VCrIr6 (P-6m2), neutral Ir vacancy (site 1 of 2), 24-atom cell
functional: SCAN
density of states N(E) averaged over approximately E_F ± 0.4 eV: 0.639 states/eV per atom